reaction MoCp2* + O* → Mo(cyclo[CCHCHCHCH])(Cp)* + OH* on Mo(321) by r2SCAN+rVV10//rev-vdW-DF2 (remark: the same calculation in rev-vdW-DF2 missed its lab check; the barrier may be far too high, as the path may not begin at the reactant's lowest pose) => activation barrier from the separately adsorbed reactants 1.72 eV